DFT results

[r2SCAN] Hf_Zr substitutional defect in amorphous Cu50Zr50, mean value over the sites sampled (remark: a learned potential made the glass): net atomic charge of Hf from Bader analysis = 0.94 e, atoms-in-molecules (AIM) volume of Hf = 17.7 Å³, on-site magnetic moment of Hf = 0 μ_B, nearest-neighbour distance from Hf = 2.71 Å